DFT results

BaMgCu2 (R-3m), Ga substituting for Mg, 1 in 8 by DFT-PBEsol → average DOS within approximately ±0.4 eV of the Fermi level 0.535 states/eV per atom